Computed values

Calculations on the fluorine interstitial (F_i) in GaN (net spin moment: 1 μB for charge 0, 0 μB for charge -1) with r2SCAN (remark: one charge is never the lowest (negative U); such values missed their lab check) yield a 1D effective phonon energy ħΩ, charge 0, 0/-1 CCD of 19 meV, an energy released on relaxing charge state -1 from the equilibrium geometry of charge state 0 to its own of 1.89 eV, a Huang–Rhys factor S for relaxation in charge state -1 from the geometry of charge state 0 of 45 and a 1D effective phonon energy ħΩ, charge -1, 0/-1 CCD of 40 meV.
With r²SCAN-D4//ωB97X-D3(BJ), we obtain for the gas-phase ion-pair formation e⁻ + SnF3I → SnF2I⁺ + F⁻ + e⁻ (remark: not checked against measurements) a minimum energy thermochemically required for the reaction at 0 K of 10.20 eV.
With HSE06, we obtain for Al on Si's site in a stack of amorphous SiO2 between TaN(001) electrodes with 4.0 more O per nm² (9.5 Å from the electrode's outer plane at interface 1, in the amorphous SiO2, at a site bonded to 4 O, 8.0×10¹³ per cm²) (remark: one site in one model; includes another atom's leaving its site) a formal charge state of the defect at the electrode's E_F of -1 e, a change in the electrode's Bader electron count caused by the defect of -0.46, a shortest bond length of the Al atom, to O of 1.73 Å and a net Bader charge of the Al atom of 2.61 e.
Calculations on an H atom (of a hydroxyl; nearest O at 0.997 and 1.74 Å; its O has In at 2.19 Å (which has 6 O), In at 2.20 Å (5 O), In at 2.29 Å (5 O)) at interstitial H (charge +1; as a hydroxyl; nearest metals In at 2.5 Å, In at 2.7 Å, In at 2.7 Å, Zn at 2.7 Å and Ga at 2.7 Å) in InGaZnO4 quenched into the amorphous state at 3 K ps⁻¹ with HSE06 on r²SCAN geometries (remark: such values missed their lab check, which had only other elements; a learned potential made the glass) yield a ²H quadrupole coupling constant C_Q of 0.202 MHz and a η_Q of 0.04.
Calculations on wurtzite AlN with Ga on 16.7% of the cation sites (stress-free, one quasi-random Al40Ga8N48 cell) with HSE06 yield an ε_11^S (static, ⊥ c) of 7.97 and a κ_33 (static, fixed strain) of 9.28.
Calculations on the reaction MoCp2* + H* → Mo(Cp)* + CpH* on Si-terminated Mo3Si(110) with rev-vdW-DF2 (remark: this method missed its lab check; the saddle is only one stage's, and another may be higher; DFT didn't follow the whole path) yield a reaction barrier referenced to the separately adsorbed reactants of 0.74 eV.
With RPBE//rev-vdW-DF2, we obtain for the reaction Rh(CH2CHCH2)3(g) + 1/2 [Al(N(CH3)2)3]2(g) → RhAl(s) + 3 CH3CHCH2(g) + 3 HCN(g) + 3 CH4(g) (remark: this method missed its lab check, putting depositions too far uphill) a reaction energy without zero-point or thermal corrections of -0.94 eV, a free energy change of the reaction at 200 °C, 1 bar of each gas of -7.33 eV, a free energy change of the reaction at 300 °C, 1 bar of each gas of -8.54 eV and a free energy change of the reaction at 400 °C, 1 bar of each gas of -9.73 eV.
Calculations on an N atom (bonded to 2 H and N) of intact adsorbed N2H4 on clean (100) surface of silicon with p(2×2) ordering of buckled dimers (adsorption density 0.85 nm⁻²) with PBEsol ΔSCF on r²SCAN+rVV10 geometries (remark: at best metastable, as a reacted form is lower; less sure, as electrons probably drifted into a level that the hole pulls down) yield a N 1s binding energy (referenced to the vacuum level of the adsorbate-free surface, calibrated to one measured line) of 405.29 eV.
With LAK, we obtain for Li3Zn2Sn4 (space group P63/mmc) (r2SCAN structure) a (ρ₀λ)_a, constant mean free path of 27.0 ×10⁻¹⁶ Ω m², a resistivity–mean free path product for transport along c, constant-λ approximation of 50.1 ×10⁻¹⁶ Ω m² and a resistivity-mean free path product ρλ in the constant-λ approximation (from the orientationally averaged conductivity) of 31.9 ×10⁻¹⁶ Ω m².
With ωB97X-D3(BJ), we obtain for the transition state of the gas-phase addition Ta((CH3)3CN)(N(CH3)2)3 + SiH4 → TaH(SiH3NC(CH3)3)(N(CH3)2)3 (singlet path) a length of the breaking Si–H bond of 1.60 Å, a Mayer bond order of the breaking Si–H bond of 0.59, a r_Ta–H (forming bond) of 2.00 Å, a Mayer's bond order for the nascent tantalum-hydrogen bond of 0.34, a r_Si–N (forming bond) of 1.94 Å and a Mayer's bond order for the nascent silicon-nitrogen bond of 0.61.
Calculations on an isolated 0.66 nm thick (100) slab of CoSi (space group P213) (12 atomic planes, Co/Si-terminated top and bottom, each cut 1.32 Å above the next Co/Si plane, 300 K, J ∥ lower-σ in-plane <100> axis) with PBEsol on rescaled r²SCAN geometries (remark: not checked against measurements; functionals differ widely on its moments) yield a G_ball/W of 3.25 G₀/nm, a Sharvin conductance per unit cross section G_Sh/A of 0.383 ×10¹⁵ S/m², a specific ballistic conductance (G/A) divided by its bulk value of 5.06, a conductivity normalised by its bulk value at the same constant τ of 4.58 and a ratio of majority-spin to total ballistic conductance of 57 %.
With scalar-relativistic Hartree-Fock, we obtain for an isolated Si⁰–Cl⁰ atom pair (pair energy minus the sum of the isolated-atom energies, lowest state found) (remark: not checked against measurements) an interatomic potential at 0.125 Å of 11913.1 eV, an interatomic potential at 0.15 Å of 8708.3 eV, an interatomic potential at 0.2 Å of 5042.8 eV, an interatomic potential at 0.25 Å of 3171.7 eV, an interatomic potential at 0.3 Å of 2147.2 eV and an interatomic potential at 0.35 Å of 1552.2 eV.